Calculations on the (10-10) face of ZrTi2N3 in P-3m1, trigonal (10.6 Å film) with PET-OMAD-S (machine-learned potential) yield a surface energy of 2.94 J/m2.

With TPSS, we obtain for the (10-10) surface of wurtzite BP in P63mc (5.5 Å film) (remark: doubtful: it includes the strain energy of another functional's geometry) a surface energy of 1.38 J/m2.

With DFT-PBE, we obtain for the (110) face of AlSb (aluminum antimonide) (13.1 Å film) (remark: doubtful: it includes the strain energy of another functional's geometry) a surface energy of 0.54 J/m2.

Calculations on the (010) face of Na2Ag3Cl5 in C2/m, monoclinic (5.9 Å film) with DFT-PBEsol yield a surface energy of 0.34 J/m2.

Calculations on the (001) surface of TaW6 in C2/m (14.0 Å film) with SevenNet-0 (machine-learned potential) yield a surface energy of 3.95 J/m2.

Calculations on the (11-20) face of ordered Ga0.5Al0.5As0.5Sb0.5 in P3m1, trigonal (4.2 Å film) with DFT-PBE (remark: doubtful: it includes the strain energy of another functional's geometry) yield a surface energy of 0.38 J/m2.

Calculations on the (0001) surface of La3Sc in P63/mmc (14.2 Å film) with DFT-PBE (remark: doubtful: it includes the strain energy of another functional's geometry) yield a surface energy of 0.79 J/m2.

With DFT-PBEsol, we obtain for the (010) face of WGeSi in Cm, monoclinic (4.6 Å film) a surface energy of 2.07 J/m2.

Calculations on the (110) surface of PtNiSi in F-43m (7.8 Å film) with DFT (LDA) (remark: doubtful: it includes the strain energy of another functional's geometry) yield a surface energy of 2.07 J/m2.

With DFT-PBE, we obtain for the (001) surface of Ca2InN in Cmcm (7.5 Å film) a surface energy of 0.59 J/m2.

Calculations on the (11-20) face of In3GaN3As in P3m1, trigonal (8.9 Å film) with DFT-PBEsol yield a surface energy of 0.51 J/m2.

Calculations on the (11-20) face of TaSi2C2Sn in P3m1, trigonal (9.3 Å film) with DFT-PBE yield a surface energy of 1.41 J/m2.

Calculations on the (001) face of W2MoSi6 in C222, orthorhombic (13.2 Å film) with PW91 (remark: doubtful: it includes the strain energy of another functional's geometry) yield a surface energy of 1.92 J/m2.

Calculations on the (11-20) face of ordered CdS0.6Se0.4 in R3m, rhombohedral (8.5 Å film) with DFT-PBE yield a surface energy of 0.29 J/m2.

Calculations on the (11-20) surface of Ni2AsSb in P-6m2 (7.5 Å film) with MACE-MPA-0 (machine-learned potential) yield a surface energy of 0.87 J/m2.

Calculations on the (100) face of GaNbO4 (gallium niobate) in I-4m2, tetragonal (7.6 Å film) with DFT-r2SCAN yield a surface energy of 0.71 J/m2.

Calculations on the (010) face of PdNiGe2 in Pmc21, orthorhombic (12.0 Å film) with DFT-PBEsol yield a surface energy of 1.71 J/m2.

With DFT-PBE, we obtain for the (001) face of Fe2Ni3 in Immm, orthorhombic (19.0 Å film) a surface energy of 2.34 J/m2.

With vdW-DF-C09, we obtain for the (111) face of MnCo3 in Pm-3m, cubic (7.9 Å film) (remark: doubtful) a surface energy of 3.33 J/m2.

Calculations on the (110) face of HfSiO4 (hafnium silicate) in F-43m, cubic (11.7 Å film) with DFT-PBE yield a surface energy of 1.54 J/m2.

With PET-OMAD-S (machine-learned potential), we obtain for the (11-20) face of ordered InP0.5As0.5 in R3m, rhombohedral (6.3 Å film) a surface energy of 0.63 J/m2.

Calculations on the (001) face of tetragonal lead tungstate (11.9 Å film) with rev-vdW-DF2 (remark: doubtful: it includes the strain energy of another functional's geometry) yield a surface energy of 0.43 J/m2.

With PET-OMat-S (machine-learned potential), we obtain for the (110) face of body-centered cubic gold (11.5 Å film) a surface energy of 0.77 J/m2. Experiment gives Au (Fm-3m) a mean surface energy of 1.35 J/m².

Calculations on the (11-20) surface of rhombohedral Al4C3 in R-3m (5.0 Å film) with DFT (LDA) (remark: doubtful: it includes the strain energy of another functional's geometry) yield a surface energy of 2.23 J/m2.